DFT results

We ran MS2 on InAlNi (F4̄3m, no. 216) (remark: doubtful: it includes the strain energy of another functional's geometry) and found that its NiIn₂–NiAl₂ mixing energy (Fm3̄m endmembers as reference) is 58.21 meV atom⁻¹.